Calculated properties

AlInZr6 in P4/mmm; BEEF-vdW; D(E) averaged from about 0.4 eV below to about 0.4 eV above EF: 0.946 states/eV per atom
CrNbP in P31m, substitutional As on the P site (next to 6 Cr and 3 Nb), on 1 of 9 sublattice sites; PBEsol; D(E) averaged from about 0.4 eV below to about 0.4 eV above EF: 0.708 states/eV per atom; total magnetization of the cell: 0.000 Bohr magnetons; maximum site-projected spin moment: 0.000 Bohr magnetons